Calculated properties

r²SCAN+rVV10 predicts that IrBi₂ (P2₁/c) has a ΔH_f of -0.06 eV atom⁻¹.
r²SCAN's bands fitted to HSE06's (with spin-orbit coupling) predicts that Ba₂GaGeP (P2₁/m) has a bandgap of the input band structure (HSE06 with SOC) of 0.41 eV.